First-principles data

We ran r²SCAN on a nearest-neighbor F_{i}–Nb_{Hf} pair in monoclinic hafnium dioxide (charge 0, atom: F with 3 Hf at 2.14 to 2.46 Å and 6 O at 2.26 to 2.57 Å, part of the defect) and found that its F Bader charge q (ground state) is -0.79 e.